Calculated properties

When a neutral Rh antisite on the Bi site (5-fold site) in RhPt2Bi4 (space group C2/m, monoclinic) (cell size N_atoms = 28) is calculated with r2SCAN, the average nearest-neighbor outward relaxation at the defect site is -0.102 Å and the maximum change in position of a host atom is 0.207 Å.
When a neutral Zn-on-Au antisite (14-fold site) in SrAu10Zn2 (space group P-1) (26-atom cell) is calculated with r2SCAN, the average nearest-neighbor outward relaxation at the defect site is -0.022 Å and the maximum change in position of a host atom is 0.351 Å.
When a neutral Cu monovacancy in quadruple perovskite YV4Cu3O12 (cell size N_atoms = 40) is calculated with r2SCAN (remark: doubtful), the average nearest-neighbor outward relaxation at the defect site is 0.136 Å and the maximum change in position of a host atom is 0.136 Å.
When a neutral Ge monovacancy (site 2 of 6) in PbSi5Ge6 (space group P3m1, trigonal) (cell size N_atoms = 36) is calculated with r2SCAN (remark: doubtful: the cell's symmetry or starting geometry may have kept it from a lower structure), the average nearest-neighbor outward relaxation at the defect site is -0.351 Å and the maximum change in position of a host atom is 0.425 Å.
We ran r2SCAN on a neutral V vacancy in TaV2W3 (space group P4/mmm) (24-atom cell) and found that its average nearest-neighbor outward relaxation at the defect site is -0.043 Å and its maximum change in position of a host atom is 0.052 Å.
When a neutral Au monovacancy (next to 12 Cu) in Au3Cu8 (space group C2/m, monoclinic) (cell size N_atoms = 33) is calculated with r2SCAN, the average nearest-neighbor outward relaxation at the defect site is -0.075 Å and the maximum change in position of a host atom is 0.110 Å.
We ran r2SCAN on a neutral Ba monovacancy in BaPd2SnSb (space group P4/nmm, tetragonal) (cell size N_atoms = 30) and found that its average nearest-neighbor outward relaxation at the defect site is -0.026 Å and its maximum change in position of a host atom is 0.076 Å.
When a neutral S antisite on the W site (next to 6 Te) in W2STe3 (space group Pmn21, orthorhombic) (cell size N_atoms = 24) is calculated with r2SCAN+rVV10, the average nearest-neighbor outward relaxation at the defect site is 0.271 Å and the maximum change in position of a host atom is 0.545 Å.
We ran r2SCAN on a neutral vanadium antisite on the Ti site in TiV3 (space group Fm-3m, cubic) (cell size N_atoms = 32) and found that its average nearest-neighbor outward relaxation at the defect site is -0.090 Å and its maximum change in position of a host atom is 0.090 Å.
When a neutral Pt vacancy (site 2 of 4) in Sc2VPt9 (space group P4/mmm) (24-atom cell) is calculated with PBEsol, the average nearest-neighbor outward relaxation at the defect site is -0.030 Å and the maximum change in position of a host atom is 0.106 Å.
We ran rVV10 on a neutral Ga vacancy in GaI2 (space group C2/m) (24-atom cell) and found that its average nearest-neighbor outward relaxation at the defect site is -0.260 Å and its maximum change in position of a host atom is 1.344 Å.
When a neutral In monovacancy in Mg2Ni3In (space group P63/mmc, hexagonal) (cell size N_atoms = 36) is calculated with r2SCAN, the average nearest-neighbor outward relaxation at the defect site is -0.102 Å and the maximum change in position of a host atom is 0.124 Å.
We ran r2SCAN on a neutral Sn antisite on the Ta site in Ti3TaSn2 (space group P-3m1, trigonal) (cell size N_atoms = 54) and found that its average nearest-neighbor outward relaxation at the defect site is 0.033 Å and its maximum change in position of a host atom is 0.179 Å.
We ran r2SCAN on a neutral Bi monovacancy (site 1 of 2) in Pd3Bi (space group Pmma, orthorhombic) (cell size N_atoms = 32) and found that its average nearest-neighbor outward relaxation at the defect site is -0.062 Å and its maximum change in position of a host atom is 0.114 Å.
We ran r2SCAN on a neutral Ta monovacancy in TaIr (space group P4/mmm, tetragonal) (cell size N_atoms = 32) and found that its average nearest-neighbor outward relaxation at the defect site is -0.079 Å and its maximum change in position of a host atom is 0.282 Å.
We ran PBEsol on a neutral Np monovacancy in rock-salt neptunium mononitride (cell size N_atoms = 32) and found that its average nearest-neighbor outward relaxation at the defect site is 0.165 Å and its maximum change in position of a host atom is 0.165 Å.
When a neutral In monovacancy (site 3 of 4) in In4GaAl3Sb8 (space group P1, triclinic) (cell size N_atoms = 32) is calculated with PBEsol, the average nearest-neighbor outward relaxation at the defect site is -0.477 Å and the maximum change in position of a host atom is 0.586 Å.
We ran r2SCAN on a neutral Ru-on-Be antisite (site 1 of 2) in Be2Ru (space group P63/mmc) (36-atom cell) and found that its average nearest-neighbor outward relaxation at the defect site is 0.066 Å and its maximum change in position of a host atom is 0.066 Å.
We ran r2SCAN+rVV10 on a neutral Br monovacancy (site 3 of 4) in technetium(III) bromide (space group Pmmn, orthorhombic) (cell size N_atoms = 32) and found that its average nearest-neighbor outward relaxation at the defect site is -0.124 Å and its maximum change in position of a host atom is 0.342 Å.
We ran r2SCAN on a neutral Sb monovacancy in K2NaSbO4 (space group I-4, tetragonal) (cell size N_atoms = 32) and found that its average nearest-neighbor outward relaxation at the defect site is -0.495 Å and its maximum change in position of a host atom is 0.847 Å.
When a neutral Cm-for-Cd substitution in Cm3CdO4 (space group R-3m, rhombohedral) (cell size N_atoms = 32) is calculated with PBEsol, the average nearest-neighbor outward relaxation at the defect site is -0.185 Å and the maximum change in position of a host atom is 0.185 Å.
When a neutral Si monovacancy (site 1 of 10) in SnSi10C (space group Pm, monoclinic) (cell size N_atoms = 48) is calculated with r2SCAN, the average nearest-neighbor outward relaxation at the defect site is -0.305 Å and the maximum change in position of a host atom is 0.456 Å.
When a neutral Pd monovacancy (site 1 of 3) in Ca2Pd4ZnSb3 (space group P-4m2, tetragonal) (cell size N_atoms = 30) is calculated with r2SCAN, the average nearest-neighbor outward relaxation at the defect site is -0.112 Å and the maximum change in position of a host atom is 0.122 Å.
When a neutral Si-on-Hf antisite (site 3 of 4) in HfSiC2 (space group P3m1) (48-atom cell) is calculated with r2SCAN, the average nearest-neighbor outward relaxation at the defect site is -0.210 Å and the maximum change in position of a host atom is 0.309 Å.
We ran r2SCAN on a neutral Ag monovacancy (site 2 of 4) in Ag7Cu2 (space group C2/m, monoclinic) (cell size N_atoms = 36) and found that its average nearest-neighbor outward relaxation at the defect site is -0.032 Å and its maximum change in position of a host atom is 0.057 Å.
When a neutral Pt monovacancy (site 1 of 2) in FePt3Ni12 (space group I4/mmm, tetragonal) (cell size N_atoms = 32) is calculated with r2SCAN, the average nearest-neighbor outward relaxation at the defect site is -0.063 Å and the maximum change in position of a host atom is 0.082 Å.
When a neutral Bi monovacancy in Ca2GaBi4 (space group I4/mmm, tetragonal) (cell size N_atoms = 28) is calculated with r2SCAN, the average nearest-neighbor outward relaxation at the defect site is -0.006 Å and the maximum change in position of a host atom is 0.081 Å.
When a neutral Pd monovacancy (site 2 of 3) in Nb2RuPd5 (space group Pbam, orthorhombic) (cell size N_atoms = 32) is calculated with r2SCAN, the average nearest-neighbor outward relaxation at the defect site is -0.059 Å and the maximum change in position of a host atom is 0.188 Å.
When a neutral Pd monovacancy in FeCo2PdNi4 (space group P-4m2, tetragonal) (cell size N_atoms = 32) is calculated with r2SCAN, the average nearest-neighbor outward relaxation at the defect site is -0.077 Å and the maximum change in position of a host atom is 0.104 Å.
We ran r2SCAN on a neutral Zn-on-Al antisite in Ca5Zn2Al (space group Fmmm) (32-atom cell) and found that its average nearest-neighbor outward relaxation at the defect site is -0.021 Å and its maximum change in position of a host atom is 0.107 Å.
When a neutral Y antisite on the In site (site 3 of 3) in Y2AuIn8 (space group Cmmm, orthorhombic) (cell size N_atoms = 33) is calculated with PBEsol, the average nearest-neighbor outward relaxation at the defect site is 0.026 Å and the maximum change in position of a host atom is 0.161 Å.
We ran r2SCAN on a neutral Pd antisite on the Cu site (site 1 of 4) in Sc3PdCu8 (space group P3m1, trigonal) (cell size N_atoms = 36) and found that its average nearest-neighbor outward relaxation at the defect site is 0.067 Å and its maximum change in position of a host atom is 0.102 Å.